DFT results

[PBE] Hf1 Te4 W1, 2D slab, +0.5% in-plane biaxial strain (remark: without LO-TO splitting): maximum zone-center phonon frequency (no LO-TO splitting) = 200 cm^-1
[revTPSS] W3Hf2Si10 in C2/m (remark: doubtful: it includes the strain energy of another functional's geometry): E_f = -0.47 eV per atom
[PBE] Al1 Ga5 N6 in P3m1: cell volume per atom = 11.6 A^3/atom
[PBE] Ga3AsSb2 in P3m1: a = 4.294 Å, lattice parameter c = 10.51 Å, theoretical density = 5.221 g cm⁻³, average nearest-neighbor distance ⟨dNN⟩ = 2.589 Å